Computed values

| formula | system | method | remark | result |
|---|---|---|---|---|
| reaction Rh(acac)* + H* → Rh* + Hacac* on Rh(100) | Hacac: acetylacetone (enol), acac: acetylacetonate | harmonic transition-state theory on optB88-vdW//rev-vdW-DF2 | the same calculation in rev-vdW-DF2 missed its lab check on barriers | 200 °C forward rate constant per site at unit coverages, log10(k/s⁻¹) 1.4; 300 °C forward rate constant per site at unit coverages, log10(k/s⁻¹) 3.5; 400 °C forward rate constant per site at unit coverages, log10(k/s⁻¹) 4.9; log10 of the reverse rate constant in s⁻¹ at 300 °C, per site at unit coverages 5.7 |
| reaction Si2Cl6* → SiCl2SiCl3* + Cl* on Si-terminated IrSi(011) (axes b < a < c) precovered with 2.5 CH2CHCH2 per nm² | 1.57 nm² surface supercell | harmonic transition-state theory on r2SCAN+rVV10//rev-vdW-DF2 | the same calculation in rev-vdW-DF2 missed its lab check on clean surfaces' barriers; the barrier may be too high, as the path starts above the reactants' lowest state; may be too fast, as any rise to the separated fragments isn't counted | log10(kf/s⁻¹) at 200 °C -0.8; log10(kf/s⁻¹) at 300 °C 1.5; log10(kf/s⁻¹) at 400 °C 3.1; log10 γ (reaction probability per gas-phase collision with the surface, no blocking by the layer, 300 °C) -10.9 |
| dissociation of adsorbed SiCl2 into adsorbed SiCl and adsorbed Cl on the Si-terminated (110) surface of Mo3Si precovered with 4.4 Cl per nm² | 1.35 nm² surface supercell | harmonic transition-state theory on RPBE//rev-vdW-DF2 | - | log10(kf/s⁻¹) at 200 °C 7.0; log10(kf/s⁻¹) at 300 °C 8.1; log10(kf/s⁻¹) at 400 °C 8.8; log10 of the reverse rate constant in s⁻¹ at 300 °C, per site at unit coverages 6.9 |
| the reaction CH3CH2I* → CH2CH2I* + H* on Ir(111) precovered with 4.8 I per nm² | 1.03 nm² cell | harmonic transition-state theory on RPBE//rev-vdW-DF2 | the layer rearranges into a higher form than its reference, and a lower one may exist; the reactant is unbound in this method, so this means little | log10(kf/s⁻¹) at 200 °C -1.2; log10(kf/s⁻¹) at 300 °C 1.1; log10(kf/s⁻¹) at 400 °C 2.8 |